Simulation summary

rubidium sodium tantalum selenide RbNa2TaSe4 [I-42m, no. 121], (100)-oriented surface, film 3.8 angstroms in thickness by BEEF-vdW => VBM depth below vacuum 5.60 eV
magnesium manganese copper sulfide MgMnCu2S4 [I-42m, no. 121], (100)-oriented surface, film 8.0 angstroms in thickness by HSE06 hybrid DFT => VBM depth below vacuum 5.31 eV